DFT results

According to LAK, ordered ThNBr$_{0.25}$Cl$_{0.75}$ [I4mm] (remark: doubtful: it includes the strain energy of another functional's geometry) has a ΔH$_{mix}$ relative to ThNCl (P4/nmm) and ThNBr (P4/nmm) of 8.619 meV/atom.